Simulation summary

Q: What does transition-state theory on RPBE give for a single iridium atom on the (0001) face of magnesium (remark: the same calculation in r2SCAN+rVV10 missed its lab check on barriers; the adatom is metastable, as it's lower once it enters or rearranges the surface; the prefactor is assumed, and may be tenfold off)?
A: The Γ_ex per path for adatom exchange with a surface atom at 25 °C is 6.3e+10 s⁻¹ and the Γ_ex per path for adatom exchange with a surface atom at 100 °C is 2e+11 s⁻¹.

Q: What does transition-state theory on RPBE with PBEsol's prefactor give for a single iridium atom on the (100) face of palladium (remark: the same calculation in r2SCAN+rVV10 missed its lab check on barriers; the slab's magnetism may be an artefact; the prefactor is assumed, and may be tenfold off)?
A: The Γ_ex per path for adatom exchange with a surface atom at 25 °C is 3.4e+06 s⁻¹, the Γ_ex per path for adatom exchange with a surface atom at 100 °C is 5.2e+07 s⁻¹, the Γ_ex per path for adatom exchange with a surface atom at 250 °C is 1.2e+09 s⁻¹ and the Γ_ex per path for adatom exchange with a surface atom at 400 °C is 6.4e+09 s⁻¹.

Q: What does transition-state theory on PBEsol with r2SCAN+rVV10's prefactor give for a single rhenium atom on the (111) face of gold (remark: the same calculation in r2SCAN+rVV10 missed its lab check on barriers; the prefactor is assumed, and may be tenfold off)?
A: The Γ_ex per path for adatom exchange with a surface atom at 25 °C is 15000 s⁻¹, the Γ_ex per path for adatom exchange with a surface atom at 100 °C is 640000 s⁻¹, the Γ_ex per path for adatom exchange with a surface atom at 250 °C is 4.6e+07 s⁻¹ and the Γ_ex per path for adatom exchange with a surface atom at 400 °C is 4.9e+08 s⁻¹.

Q: What does transition-state theory on PBEsol give for a single W adatom on Ta(110) with Cr in a quarter of its top layer (remark: not checked against measurements; the added element's arrangement is assumed; the prefactor is assumed, and may be tenfold off)?
A: The Γ_ex per path for adatom exchange with a surface atom at 25 °C is 34 s⁻¹, the Γ_ex per path for adatom exchange with a surface atom at 100 °C is 5000 s⁻¹, the Γ_ex per path for adatom exchange with a surface atom at 250 °C is 1.5e+06 s⁻¹ and the Γ_ex per path for adatom exchange with a surface atom at 400 °C is 3.5e+07 s⁻¹.

Q: What does transition-state theory on RPBE with PBEsol's prefactor give for an isolated Co adatom on Cu(100) with 25% Mn in the top layer (remark: not checked against measurements; the added element's arrangement is assumed; the prefactor is assumed, and may be tenfold off)?
A: The Γ_ex per path for adatom exchange with a surface atom at 25 °C is 3.4 s⁻¹, the Γ_ex per path for adatom exchange with a surface atom at 100 °C is 920 s⁻¹, the Γ_ex per path for adatom exchange with a surface atom at 250 °C is 550000 s⁻¹ and the Γ_ex per path for adatom exchange with a surface atom at 400 °C is 1.9e+07 s⁻¹.

Task: estimate the transition-state theory on PBEsol result for a single yttrium atom on the (110) face of rhodium (remark: the same calculation in r2SCAN+rVV10 missed its lab check on barriers; the prefactor is assumed, and may be tenfold off).
Answer: Γ_ex per path for adatom exchange with a surface atom at 25 °C 7.2 s⁻¹, Γ_ex per path for adatom exchange with a surface atom at 100 °C 1300 s⁻¹, Γ_ex per path for adatom exchange with a surface atom at 250 °C 470000 s⁻¹ and Γ_ex per path for adatom exchange with a surface atom at 400 °C 1.2e+07 s⁻¹

Q: What does transition-state theory on PBEsol with r2SCAN+rVV10's prefactor give for a single molybdenum atom on the (111) face of aluminum (remark: the same calculation in r2SCAN+rVV10 missed its lab check on barriers; the search for paths was incomplete; a lower route may have been missed; functionals disagree on its spin; the prefactor is assumed, and may be tenfold off; only a scale, as the barrier is under 3 kT)?
A: The Γ_ex per path for adatom exchange with a surface atom at 400 °C is 2.6e+11 s⁻¹.

Q: What does transition-state theory on r2SCAN+rVV10 with RPBE's prefactor give for a single W adatom on Fe(100) (remark: this method missed its lab check on barriers; the prefactor is assumed, and may be tenfold off)?
A: The Γ_ex per path for adatom exchange with a surface atom at 25 °C is 1400 s⁻¹, the Γ_ex per path for adatom exchange with a surface atom at 100 °C is 89000 s⁻¹, the Γ_ex per path for adatom exchange with a surface atom at 250 °C is 1e+07 s⁻¹ and the Γ_ex per path for adatom exchange with a surface atom at 400 °C is 1.4e+08 s⁻¹.